Task: estimate the r2SCAN+rVV10 result for Ti4NiC2 in Cmcm, no. 63.
Answer: density of states within about 0.4 eV of the Fermi level 0.537 states/eV per atom

Task: estimate the r2SCAN+SOC result for substitutional lead on the silicon site (Pb_Si) (9-fold site) in BaRh6Si4 in P-6m2, no. 187 (substitution level 1/12).
Answer: density of states within about 0.4 eV of the Fermi level 0.367 states/eV per atom

Task: estimate the r²SCAN result for SrCd2SbBi in Cm, no. 8.
Answer: lattice constant a 8.318 Å, lattice constant b 4.806 Å, lattice constant c 7.941 Å, density 6.728 g/cm³, mean distance to the nearest neighbour 3.027 Å and mean distance from Cd to its 4 nearest neighbours 2.956 Å

Q: What does HSE give for a (100) film of RbCuF3 (around 12 angstroms thick, outermost fluorine swapped out for hydrogen) (remark: doubtful)?
A: The electron affinity is 5.29 eV.

Task: estimate the r²SCAN result for a neutral oxygen vacancy (V_O) (6-fold site) in Ba2EuNbO6 in I4/m, no. 87 (vs. pure elements, 30 atoms/cell) (remark: doubtful: the run may have ended in a false, metastable or unconverged electronic or spin state).
Answer: defect formation energy 4.11 eV

Task: estimate the r²SCAN result for Sc2In2GaN5 in Immm.
Answer: energy of formation -0.82 eV/atom

Q: What does HSE give for substitutional antimony on the selenium site (Sb_Se) (3-fold site) in Cs2BaCd2Se4 in C2/m, no. 12 (substitution level 1/12)?
A: The calculated widest gap near the Fermi level is 1.291 eV, the calculated gap between filled and empty levels is 0.895 eV, the net spin moment of the cell is 1 μB and the largest spin moment on one atom is 0.399 μB.

Q: What does GGA-PBEsol give for substitutional arsenic on the germanium site (As_Ge) in Co4Ga3Ge in R3, no. 146 (substitution level 1/4)?
A: The density of states within about 0.4 eV of the Fermi level is 0.854 states/eV per atom, the spin polarisation near the Fermi level is -28.69 % and the largest spin moment on one atom is 0.650 μB.